formula; symmetry; system; measured; functional; result
ZrNbGe; Pnma; -; -; r2SCAN; "V_zz(Zr) 1.65 ×10²¹ V/m²; η of the EFG at Zr 0.22; modulus of the zirconium nuclear quadrupole coupling e²Qq/h 7.01 MHz; highest-frequency Zr NQR line 2.08 MHz; V_zz(Nb) -2.08 ×10²¹ V/m²; η of the EFG at Nb 0.12"
Sc2HfTiN4; P2/m; -; -; r2SCAN; "avg. Bader vol. (Sc) 8.7 Å³; avg. Bader vol. (Hf) 10.5 Å³; avg. Bader vol. (Ti) 8.2 Å³; avg. Bader vol. (N) 12.8 Å³"
ScCo3P2; C2/m; -; -; r2SCAN; average volume per atom 12.0 Å³ per atom
YMg5Ag; Cmcm; -; -; r2SCAN; "shear modulus μ 24.2 GPa; modulus of elasticity 62.1 GPa; lateral contraction ratio ν 0.28; ρ 3.31 g/cm^3; bulk modulus under hydrostatic loading 47.3 GPa; universal anisotropy index A^U 1.6"
BaAu10In2; Fmmm; -; -; r2SCAN; "real part of the dielectric function at 633 nm -16; imaginary permittivity ε″ at 633 nm 19"
La4Pt3Cu; Pmm2; -; -; r2SCAN; "Pt–Cu nearest-neighbor distance 2.83 Å; La–Pt nearest-neighbor distance 3.00 Å"
Ti5GaTe2; I4/mcm; -; -; r2SCAN; average volume per atom 17.5 Å³ per atom
Ni3Mn2Sb(PO4)6; P1; -; -; r2SCAN+U; density of states at the Fermi level with spin-orbit coupling 0.05 per eV per atom
Rb2BaPu2O7; I4/mmm; -; -; r2SCAN shifted to the HSE06 gap; "ordinary refractive index at 589 nm 2.08; refractive index for 589 nm light polarised parallel to the c-axis 2.14"
Sc12Cu5In; Immm; -; -; r2SCAN; "C11 118 GPa; C12 50.4 GPa; C13 46.0 GPa; C22 116 GPa; C23 63.5 GPa; C33 119 GPa"
Rh6Zn5Al; Cmmm; -; -; r2SCAN; "shear modulus μ 91.5 GPa; modulus of elasticity 238 GPa; lateral contraction ratio ν 0.30; ρ 10.1 g/cm^3; bulk modulus under hydrostatic loading 199 GPa; universal anisotropy index A^U 0.41"
Tb7RhI12; R-3; -; -; r2SCAN+rVV10; "Bader partial charge averaged over Tb sites 1.63 e; Bader partial charge averaged over Rh sites -3.00 e; Bader partial charge averaged over I sites -0.70 e"
Ni(SeO3)2; P21/c; -; -; r2SCAN+U; energy spacing of the two uppermost valence bands 0.00 eV
Zr2NbTe4; C2/m; -; -; r2SCAN+rVV10; net spin moment 0.00 μB/atom
Bi4MgO9; P2/c; -; -; r2SCAN; "m_e* at 5° from the ab-plane normal 0.76 mₑ; conduction-band effective mass at 5° from the a axis 1.0 mₑ; electron m* (∥ b) 1.3 mₑ"
CaCTeO5; Pbca; -; density = 4.171 g/cm³ (mroseite, X-ray density); r2SCAN; "shear modulus μ 32.7 GPa; modulus of elasticity 83.3 GPa; lateral contraction ratio ν 0.27; ρ 4.20 g/cm^3; bulk modulus under hydrostatic loading 57.8 GPa; universal anisotropy index A^U 0.70"
Mn6RuRh; P4/mmm; -; -; r2SCAN; "d_NN(Mn–Mn) 2.66 Å; Mn–Rh nearest-neighbor distance 2.66 Å; Mn–Ru nearest-neighbor distance 2.66 Å"
Ni15Sb4As; P4/mmm; -; -; r2SCAN; total spin mag. moment incl. SO coupling 1.16 μB per formula unit
Ag6AuSn; P-6m2; 119Sn Mössbauer spectrum; -; r2SCAN; "δ_IS (Sn, rel. to CaSnO3 or SnO2) 2.03 mm/s; quadrupole splitting ΔE_Q of Sn -0.02 mm/s"
CrUSe4; P2/m; -; -; r2SCAN+rVV10; "avg. Bader vol. (Cr) 11.1 Å³; avg. Bader vol. (U) 19.3 Å³; avg. Bader vol. (Se) 31.4 Å³"
Ba2InHfO6; Fm-3m; -; -; r2SCAN; "interband imaginary permittivity ε″ at 0.5 eV 5.7; interband imaginary permittivity ε″ at 0.75 eV 1.8; interband imaginary permittivity ε″ at 1 eV 1.2; interband imaginary permittivity ε″ at 1.25 eV 1.2; interband imaginary permittivity ε″ at 1.5 eV 0.63; interband imaginary permittivity ε″ at 2 eV 0.23"
Rb3U2NpO9; P-3m1; -; -; r2SCAN+U; computed VBM–CBM gap 1.61 eV
CeCrOS2; C2/m; -; -; r2SCAN; "V_zz(O) 3.13 ×10²¹ V/m²; η of the EFG at O 0.22; modulus of the oxygen nuclear quadrupole coupling e²Qq/h 1.94 MHz; highest-frequency O NQR line 0.576 MHz"
MnCoNiSb; F-43m; -; -; r2SCAN; average volume per atom 13.9 Å³ per atom
BaCoF4; Cc; -; BaCoF4 (Cmc21): Néel temperature = 69.6 K (neutron diffraction); r2SCAN+U; "critical temperature for antiferromagnetic order 33 K; T_MF 83 K; Weiss constant θ -85 K; spin-wave bandwidth 14 meV; maximum spin-wave velocity 7.2 km/s"
NaAg4F5; I4/m; -; -; r2SCAN; "C11 115 GPa; C12 69.2 GPa; C13 43.4 GPa; C33 77.2 GPa; C44 8.0 GPa; C66 13.2 GPa"
Mg3IrGa3; C2/m; -; -; r2SCAN; incompressibility 65 GPa
Sc4CoAg; F-43m; -; -; r2SCAN; "n(Sc 3d) per atom summed over filled states 1.9; occupied Sc 3d band centre relative to E_F -1.26 eV; n(Co 3d) per atom summed over filled states 8.0; occupied Co 3d band centre relative to E_F -1.62 eV; n(Ag 4d) per atom summed over filled states 9.7; occupied Ag 4d band centre relative to E_F -5.27 eV"
Ti2NbCu; P4/mmm; -; -; r2SCAN; average volume per atom 15.9 Å³ per atom
La9In2Sn; P4/mmm; -; -; r2SCAN; magnetic moment at the Sn site -0.04 μB
Zn3PBr2F; Pm; -; -; HSE06; computed VBM–CBM gap 2.80 eV
CuZnP; C2; -; -; r2SCAN; "Cu–P nearest-neighbor distance 2.31 Å; Zn–P nearest-neighbor distance 2.35 Å"